With r2SCAN+rVV10, we obtain for C14H21BrO3 [P2_1] an occupation n_2p per C atom of 2.9, a centroid of the occupied C 2p PDOS (E_VBM = 0) of -4.16 eV, an occupation n_1s per H atom of 0.7, a centroid of the occupied H 1s PDOS (E_VBM = 0) of -4.63 eV, an occupation n_2p per O atom of 4.4 and a centroid of the occupied O 2p PDOS (E_VBM = 0) of -3.56 eV. With r2SCAN, we obtain for Sc4CuGa3 [R-3m] an imaginary dielectric function ε2 (interband only) at 0.5 eV of 15, an imaginary dielectric function ε2 (interband only) at 0.75 eV of 9.5, an imaginary dielectric function ε2 (interband only) at 1 eV of 14, an imaginary dielectric function ε2 (interband only) at 1.25 eV of 23, an imaginary dielectric function ε2 (interband only) at 1.5 eV of 28 and an imaginary dielectric function ε2 (interband only) at 2 eV of 23. With r2SCAN+rVV10, we obtain for Rb3BiCl6 [P2_1/c] a centroid of the occupied Cl 3p PDOS (E_VBM = 0) of -1.35 eV. Calculations on Ba2Pt6GaGe [R-3m] with r2SCAN yield an EFG Vzz (Ba) of -7.76 ×10²¹ V/m², an asymmetry parameter η of the Ba EFG tensor of 0.00, a magnitude of the Ba quadrupole coupling constant of 44.3 MHz, a highest nuclear quadrupole resonance frequency of barium of 22.1 MHz, an EFG Vzz (Ga) of -12.3 ×10²¹ V/m² and an asymmetry parameter η of the Ga EFG tensor of 0.00. Calculations on DyIr3B2 [P6/mmm] with r2SCAN yield an average Bader charge of Dy of 1.72 e, an average Bader charge of Ir of -0.60 e and an average Bader charge of B of 0.05 e. With r2SCAN, we obtain for Sc3AlC3 [Pmma] a modulus of rigidity (G) of 65.7 GPa, an elastic modulus (E) of 162 GPa, a transverse contraction ratio of 0.24, a density of 3.20 g cm⁻³, a bulk modulus −V(∂P/∂V) of 101 GPa and a universal anisotropy factor AU of 0.13. Calculations on C20H18N8NiS4 [P-1] with r2SCAN with spin–orbit coupling yield a spin splitting of the valence band of 0.00 meV, a valence-band spin-splitting constant of 0.00 eV Å, a conduction-band spin splitting of 0.00 meV and a linear spin-splitting coefficient of the conduction band of 0.00 eV Å. Calculations on Am(BF4)3 [P6_3/m] with r2SCAN shifted to the HSE06 gap yield an absorption threshold for vertical transitions at α = 1 μm⁻¹ of 6.20 eV, a calculated absorption onset relative to the band gap of 2.45 eV, an absorption threshold for vertical transitions at α = 10 μm⁻¹ of 9.77 eV, a direct optical absorption coefficient α at λ = 589 nm of 0.00 per μm and a limiting efficiency of a 0.5-micrometre-thick solar cell based on the direct absorption spectrum of 0.1 %.